## N1 Ti1 (space group Fm3̄m), N adatom on the (100) surface, N at the terrace centre of unreconstructed vicinal (501) (terraces 10.5 Å, step line [010]), one N every 8.4 Å of step, coordination 1 N + 2 Ti, all of the terrace
GGA-PBEsol results
perpendicular distance d_⊥ above the bulk-terminated terrace: 1.19 angstrom
nearest-neighbor N-N distance: 1.37 angstrom

## hydroxylated rutile SnO₂(110) with 4.7 terminal OH and 4.7 μ-OH per nm², reaction O-H* + SnCl2 → O-SnCl* + HCl (first ligand exchange), 1.29 nm² surface cell
r2SCAN+rVV10 results
remark: sensitive to the slab's thickness
Bader charge of the reacting H atom at the transition state: 0.44 e
Bader charge of the reacting Sn atom at the transition state: 1.36 e
Bader charge of the reacting Cl atom at the transition state: -0.49 e

## atomic N adsorbed on hydroxylated α-Al2O3(0001), with 5.1 terminal OH and 5.1 bridging OH per nm², coverage 0.73 per nm²
r2SCAN+rVV10 results
remark: at best metastable, as a reacted form is lower in r2SCAN+rVV10
shortest O-H···N hydrogen bond length, from surface H to acceptor N: 2.29 angstrom

## single Sc-for-Si substitution in the terminating Ni/Si plane of NiSi(010), axes chosen so that b < a < c
BEEF-vdW on rescaled rev-vdW-DF2 geometries results
remark: the same calculation in rev-vdW-DF2 missed its lab check on pure metals
substitution energy of Sc for Si relative to bulk Sc and bulk Si: -1.02 eV
energy of segregation from the corresponding site 5.0 Å deep to this site (negative if favorable): -1.30 eV

## AlN(101̄0) with one OH adsorbed at each top-layer Al site and one H at each top-layer N site, Cl atom (bonded to Ti; one of 4 alike) of intact adsorbed TiCl4, coverage = 1.08/nm2
HSE06 ΔSCF on r2SCAN+rVV10 geometries results
remark: not checked against measurements; the surface is metastable, as it has a lower form
Cl 2p3/2 core-electron binding energy shift (ΔCEBE) relative to Cl bound to Ti in an isolated TiCl₄ molecule: -3.03 eV

## gas-phase dissociative ionization e⁻ + BCl2(NEt2) → BCl2 + NEt2⁺ (rearranged) + 2 e⁻
CCSD(T)//ωB97X-D3(BJ) results
remark: not checked against measurements
reaction threshold energy from thermochemistry at 0 K: 10.53 eV

## gas-phase dissociation RhCp(vtms) → RhCp + SiMe3(vinyl), vtms: vinyltrimethylsilane
ωB97M-V//ωB97X-D3(BJ) results
remark: not checked against measurements
bond dissociation energy at 0 K: 2.11 eV

## third intermediate in the aqueous cleavage of the Ti-O bond of Ti(OH)2F-OTi(OH)3 (a cluster model of TiO2) by H2O2 (keeping its O-O bond), 3 further explicit waters, etchant at 1 mol/L, a path on which the metal first binds the new group; at this point: with the bond whole and a new group other than water on the metal
ωB97M-V/SMD//B3LYP-D4 results
Wiberg bond index of the Ti–O bond to the leaving group: 0.51
IAO partial charge of the leaving oxygen atom: -0.82 e

## a-Al₂O₃ on monolayer WSe₂, O atom (bonded to 2 Al at 1.71 to 1.75 Å with an angle of 132°; 0.0 Å from the defect's centre; 1.3 Å into the amorphous Al2O3 from the interface) at an O dangling bond (backed by two Al) (charge -1; 1.3 Å into the amorphous Al2O3 from the interface) in a stack
PBEsol ΔSCF on HSE06+D3(BJ) geometries results
remark: atoms' shifts narrowly missed their lab check; one small model of the interface
ΔE_B(O 1s) referenced to the average line position inside the a-Al₂O₃ layer without the defect: -2.17 eV
O 1s binding energy shift due to initial-state effects, relative to the line averaged over the interior of the amorphous Al₂O₃ before the defect is introduced: -1.66 eV
final-state contribution to the O 1s core-level shift relative to the mean line inside defect-free amorphous Al₂O₃: -0.51 eV

## RuCl₄(ads) → RuCl₃(ads) + Cl(ads) on Al-terminated RuAl(100), CH₃CH(CH₂)CH₃-precovered at 2.8 nm⁻², surface cell area 1.07 nm²
r2SCAN+rVV10//rev-vdW-DF2 results
remark: the same calculation in rev-vdW-DF2 missed its lab check on clean surfaces' barriers; may be bound too weakly, as this method favours another spin
apparent activation energy relative to the gas-phase reactant: -5.39 eV
difference in gas-referenced transition-state energy between the covered and clean surfaces (covered − clean): 1.08 eV

## β-Ga₂O₃ (space group C2/m), titanium–hydrogen complex (Ti_Ga–Hᵢ), 6-fold O-coordinated Ga site, mean distance 2.00 Å, total magnetic moment 0 μB for q = +2 and 1 μB for q = +1, metastable configuration for q = +1
r²SCAN results
remark: the pair isn't bound at some charges; the host also self-traps holes; such values missed their lab check
emission bandwidth at 0 K for hole capture by a center of charge +1: 0.56 eV

## CHCHN(a) → C₂H₂(a) + N(a) on the Al-terminated (101̄1) face of Ni₂Al₃
harmonic transition-state theory on RPBE//rev-vdW-DF2 results
remark: the surface itself rearranges; a much lower path may exist
log10 of the rate constant of the forward reaction in s⁻¹ at 200 °C: 0.3
log10 of the rate constant of the forward reaction in s⁻¹ at 300 °C: 2.6
log10 of the rate constant of the forward reaction in s⁻¹ at 400 °C: 4.1
log10 k_b (s⁻¹ per site, unit coverages) at 300 °C: -6.6

## InGaZnO₄:Ce (R3m) at a doping concentration of 7.7×10²⁰ cm⁻³ (6.25% of Ga replaced), crystalline, Ga and Zn in distinct layers, ordered neutral dopants, lattice constants fixed at pristine r2SCAN values, SOC neglected
r²SCAN results
remark: not checked against measurements; its carriers are neither clearly free nor bound
net magnetisation per impurity atom: 0.71 Bohr magnetons
local magnetic moment of Ce: 0.54 Bohr magnetons
contribution of Ce's neighbours to the magnetic moment: -0.04 Bohr magnetons

## Ir (space group Fm3̄m), randomly distributed substitutional Pt on Ir sites, 25.0 defects per 100 lattice sites, static lattice, directionally averaged
r2SCAN + Kubo-Greenwood on PBEsol geometries results
remark: spin-orbit coupling, which is left out, would probably raise it
residual resistivity ρ_0: 13.4 μΩ·cm
residual resistivity per unit defect concentration: 0.54 μΩ cm per % of sites

## Mo((CH₃)₃CN)2(N(CH₃)₂)2* → Mo((CH₃)₃CN)(N(CH₃)₂)2* + (CH₃)₃CN* on Mo(321) at an B precoverage of 16.2 nm⁻², surface cell area 1.67 nm²
optB88-vdW//rev-vdW-DF2 results
remark: the same calculation in rev-vdW-DF2 missed its lab check on clean surfaces' barriers; an adsorbed state may be short-lived; the barrier may be far too high, as the path may not begin at the reactant's lowest pose; the surface itself rearranges; only an estimate, as no saddle converged
energy barrier for the surface reaction from the adsorbed initial state: 0.65 eV

## α-cristobalite SiO₂(101) slab bearing 4.9 single silanols (≡Si-OH) per square nanometer of surface, band of the rock of CH2 bonded to two C (the lower in wavenumber of 2 such; one mode per cell) at the reacting site after the step O-H* + Ir(MeCp)(chd) → O-Ir(chd)* + MeCpH (chd = 1,3-cyclohexadiene), cell area 1.6 nm²
rev-vdW-DF2 results
remark: such values missed their lab check in r2SCAN+rVV10; the product may have lower forms
harmonic frequency ω: 771 cm⁻¹

## SiO₂/Si₀.₇₅Ge₀.₂₅(001) strained to Si, Si dangling bond (backed by two Si and one Ge, a centre of the Pb family) near the interface, 0.9 Å into the Si0.75Ge0.25 from interface 1, total charge 0, reaction: Si-H + H2S → Si-SH + H2
r²SCAN results
remark: one path at one site in one model; not checked against measurements
transition-state energy relative to the isolated neutral passivated site and gas-phase H₂S: 1.92 eV

## InAlP₂ in the P-4m2 structure with 6.25% substitution of Al by Si (6.8×10²⁰ cm⁻³), non-SOC calculation, ordered alloy host at its undoped r2SCAN lattice constants, periodic neutral impurity array
LAK on r2SCAN geometries results
remark: not checked against measurements; the sampled k-points may miss some valleys
electron Fermi energy (E_F − E_c) with the donors replaced by host atoms and their electrons compensated by jellium: 0.247 eV

## Ge4 S3 Se1 (space group P1̄), interstitial palladium (Pdᵢ), alloy with an ordered atomic arrangement
r2SCAN+rVV10 results
remark: the spin is unsure; a lower state may be missing
unpaired-electron count n_unp at a net charge of +2: 0.0
unpaired-electron count n_unp at a net charge of +1: 1
unpaired-electron count n_unp at a net charge of 0: 0.0
m_loc(Pd), q = +1, PAW-sphere projection: 0.20 Bohr magnetons

## amorphous GaZnO_x (Ga/Zn = 5/1), O atom (neighbours Ga at 1.80 Å (which has 4 O), Zn at 1.92 Å (4 O), Ga at 1.93 Å (5 O)), quenched structure 6, no defects, broadening of 1 eV, energy axis shifted so the ZnO peak matches experiment
r2SCAN with half a core hole results
remark: such values missed their lab check; a learned potential made the glass
O K-edge onset energy (σ = 0.25 Mb): 532.89 eV
E_centroid (O K-edge XAS, 528–548 eV): 539.47 eV
E_peak (O K-edge XAS, peak 1 of 2): 536.8 eV
energy of the 2nd of 2 peaks in the O K-edge XANES: 543.7 eV

## Al(100) slab, initially bare, with S surface coverage of 0.8 atoms per square nanometre, reaction S(g) → S(surface), 1.27 nm² surface cell
RPBE//r2SCAN+rVV10 results
remark: r2SCAN+rVV10 missed its lab check
average ΔE of reaction over the coverage range from zero to the present coverage: -4.40 eV

## the aqueous cleavage of the W-N bond of WO2(OH)-NHWO2OH (a cluster model of the oxidised surface of a nitride of W) by water, 3 further explicit waters, in pure water, hydrolysis
LC-ωPBE-D3(BJ)/SMD//B3LYP-D4 results
remark: this method missed its lab check; the metal has fewer neighbors than in many solids, so may react far more easily than its film; the metal may hold too few waters; ωB97M-V's barriers on metals are below measured ones; forms with a further bridge, which can be much lower, were left out
Gibbs free energy of activation ΔG‡ at 25 °C for the greatest climb from the reactants or any previously reached minimum: 29.8 kJ mol⁻¹
log₁₀(k_TST/s⁻¹) per bond (pure H₂O, 25 °C): 7.6

## pristine (110) facet of Nb, ordered monolayer of the thiol C12H26S (R-SH → RS* + ½ H2, R = dodecyl), molecules packed at 5.21 per nm², 2 to a cell
rev-vdW-DF2 results
remark: this kind of calculation missed its lab check
height of the monolayer's topmost atom above that of the uncoated surface, excluding hydrogen atoms: 16.1 angstrom

## amorphous GaZnO_x (Ga/Zn = 2/1), O atom (bonded to 2 Ga and 1 Zn; 3.05 Å from the defect) at an O vacancy (charge 0; the missing O was bonded to 3 Ga; nearest metals Ga at 1.4 Å, Ga at 1.6 Å, Ga at 2.0 Å, Zn at 3.4 Å and Ga at 3.5 Å)
r²SCAN results
remark: not checked against measurements; a learned potential made the glass; with the core hole its sign may differ
initial-state contribution to the O 1s binding energy shift from the average over O atoms in the defect-free film: -0.16 eV
defect-induced initial-state shift in the O 1s binding energy of the same atom: 0.05 eV

## initially clean ZrN(100) after adsorption of 1.2 S atoms per nm², 0.84 nm² surface cell
r2SCAN+rVV10 results
remark: from a provisional projection
ICOHP_avg,before of retained Zr–N back bonds for surface Zr that ends up bonded to 1 added S: -3.69 eV
mean ICOHP of the intact Zr–N back bonds after modification, for surface Zr bonded to 1 added S: -3.12 eV

## Al1 Rh1 (space group Pm3̄m), vacancy-mediated migration of rhenium, Al-site substitutional–vacancy pair, vacancy also on the Al site
r²SCAN results
remark: not checked against measurements
solute–vacancy binding energy (positive = attractive): 0.07 eV

## isolated Lu⁰–Lu⁰ atom pair, pair energy minus the sum of the isolated-atom energies, lowest state found
scalar-relativistic PBE0 results
remark: not checked against measurements
interaction energy ΔE_int at 0.9 Å: 425.6 eV
interaction energy ΔE_int at 1 Å: 253.1 eV
interaction energy ΔE_int at 1.1 Å: 154.8 eV
interaction energy ΔE_int at 1.2 Å: 97.68 eV
interaction energy ΔE_int at 1.3 Å: 62.30 eV
interaction energy ΔE_int at 1.4 Å: 40.33 eV

## β-Si3N4(0001) with 6.0 NH2 and 6.0 NH per nm², reaction Cr(CO)6 → Cr(CO)5* + CO (neutral ligand's displacement), 1.50 nm² cell
rev-vdW-DF2//r2SCAN+rVV10 results
remark: not checked against measurements
ΔE_ads before reaction (negative if bound): -0.33 eV
reaction energy with both reactants and products at infinite separation: 0.40 eV
energy change from separated reactants to products still adsorbed on the surface: 0.36 eV
ΔE_des of the gaseous product: 0.04 eV

## Sb-doped anatase TiO₂ (4 Sb on Ti sites and 1 Ti vacancy per 12 formula units), most favorable arrangement found, P1 symmetry, no external stress
GGA-PBEsol results
remark: not checked against measurements
softest optical mode frequency at Γ (35 atoms per cell, LO-TO splitting not included): 92 cm⁻¹
highest zone-centre optical phonon frequency in the 35-atom cell without LO-TO splitting: 931 cm⁻¹

## (001)-oriented anatase TiO₂ after surface hydroxylation (4.7 × 10¹⁴ terminal OH groups/cm²), C atom (in C8H20N2Ti; bonded to 2 H, N and C; one of 4 alike) of the adsorbed product of the step O-H* + O-Ti(NEt2)3* → (O)2Ti(NEt2)2* + HNEt2 (earlier: Ti(NEt2)4 binds at O-H and loses NEt2 as HNEt2), coverage = 0.78/nm2
r2SCAN+rVV10 results
remark: the real surface's full reconstruction is left out; the product may have lower forms
C-H bond length (min): 1.09 angstrom
longest C-H bond distance: 1.10 angstrom
C–N bond length: 1.46 angstrom
d(C–C): 1.53 angstrom
vertical distance above the highest heavy atom of the adsorbate-free surface: 3.3 angstrom

## Pd1 Si1 (space group Pnma), MnP-type phase, lattice parameters b < a < c, shear deformation in the (101)[010] system with relaxation of the other stresses
RPBE results
remark: the same calculation in r2SCAN missed its lab check
ideal shear strength (ISS) taken as the first peak in true stress: 8.41 GPa

## V_O defect in amorphous In-Hf oxide, In/Hf = 5/1, site-averaged
r²SCAN results
remark: a learned potential made the glass; not checked against measurements
lowest single-hop vacancy migration barrier, charge +2: 0.53 eV